1. scission of SiHCl$_3$* into SiHCl$_2$* and Cl* on the (011) face of IrSi terminated by Si (axes b < a < c): harmonic transition-state theory on rev-vdW-DF2 (remark: this method missed its lab check on barriers; the path may rise further; only an estimate, as no saddle converged) log10 of the forward rate constant in s⁻¹ at 200 °C 10.8, log10 of the forward rate constant in s⁻¹ at 300 °C 11.0, log10 of the forward rate constant in s⁻¹ at 400 °C 11.2, log10 of the site-normalized backward rate constant in s⁻¹ at unit coverages, 300 °C -4.0, log10 of the reaction probability per gas-surface collision at 300 °C -1.0